Calculated properties

r2SCAN meta-GGA predicts that MgCo<sub>3</sub>P<sub>2</sub> [C2/m, no. 12] has a DOS at the Fermi level of 0.43 per eV per atom.
r2SCAN meta-GGA predicts that Ni<sub>3</sub>Zn<sub>2</sub>P [R-3m, no. 166] has a DOS at the Fermi level of 0.55 per eV per atom.